formula; system; theory; remark; 0 K thermochemical threshold energy [eV]
the gas-phase ion-pair formation e⁻ + GeHFCl2 → GeHCl2⁺ + F⁻ + e⁻; -; r²SCAN-D4//ωB97X-D3(BJ); not checked against measurements; 10.19
dissociation of an isolated SnHBr3 molecule into SnBr3 and H⁻ upon capture of a free electron; -; B2GP-PLYP-D3(BJ)//ωB97X-D3(BJ); not checked against measurements; 2.19
dissociative attachment process e + S2Cl2 → Cl + SSCl⁻ in the gas phase; parent molecule: disulfur dichloride; ωB97M-V//ωB97X-D3(BJ); "not checked against measurements; a ground state's spin is unsure"; -0.05
gas-phase ion-pair formation e⁻ + Me-amd → CH3NC(CH3)N⁺ (rearranged) + CH3⁻ + e⁻; parent molecule: the neutral radical of the N,N'-dimethylacetamidinato ligand; CCSD(T)//ωB97X-D3(BJ); not checked against measurements; 9.83
gas-phase reaction e + ZnF(OH) → OH⁺ + ZnF + 2e; -; r²SCAN-D4//ωB97X-D3(BJ); not checked against measurements; 17.01
gas-phase ion-pair dissociation e⁻ + RuO2Br2 → RuO2Br⁺ + Br⁻ + e⁻; -; CCSD(T)//ωB97X-D3(BJ); "not checked against measurements; some of this molecule's thresholds have a large triples correction; a ground state's spin is unsure"; 8.89
gas-phase reaction e + FeBr(CO) → CO⁺ + FeBr + 2e; -; B2GP-PLYP-D3(BJ)//ωB97X-D3(BJ); "not checked against measurements; a ground state's spin is unsure"; 15.90
the gas-phase dissociative electron attachment e⁻ + IrCp(N2) → IrCp⁻ + N2; -; ωB97M-V//ωB97X-D3(BJ); not checked against measurements; 0.29
dissociation of an isolated CoF2Cl molecule into CoF2 and Cl⁻ upon capture of a free electron; -; B2GP-PLYP-D3(BJ)//ωB97X-D3(BJ); not checked against measurements; -1.80
gas-phase dissociative electron attachment e⁻ + RuMeF3 → RuF3 + CH3⁻; -; PBE0-D3(BJ)//ωB97X-D3(BJ); "not checked against measurements; a ground state's spin is unsure"; 2.12
dissociative (e,2e) reaction of gas-phase SFCl leading to neutral SF and the Cl⁺ ion; -; B2GP-PLYP-D3(BJ)//ωB97X-D3(BJ); not checked against measurements; 15.55
gas-phase dissociative ionization e⁻ + MoCl4(OiPr) → MoCl3(OiPr) + Cl⁺ + 2 e⁻; -; PBE0-D3(BJ)//ωB97X-D3(BJ); not checked against measurements; 15.39
gas-phase dissociative ionization e⁻ + GaH3(NHMe2) → GaH3⁺ (as loosely held pieces) + HNMe2 + 2 e⁻; -; PBE0-D3(BJ)//ωB97X-D3(BJ); not checked against measurements; 11.14
electron-induced dipolar dissociation of gaseous Y(NH2)3 into Y(NH2)2⁺ and NH2⁻; -; B2GP-PLYP-D3(BJ)//ωB97X-D3(BJ); not checked against measurements; 9.00
dissociative electron attachment to gas-phase TaCl2(NH2) producing TaCl2⁻ and NH2; -; CCSD(T)//ωB97X-D3(BJ); "not checked against measurements; a ground state's spin is unsure"; 2.77
gas-phase ion-pair formation e⁻ + SnMeCl3 → SnCl3⁻ + CH3⁺ + e⁻; -; ωB97M-V//ωB97X-D3(BJ); not checked against measurements; 8.56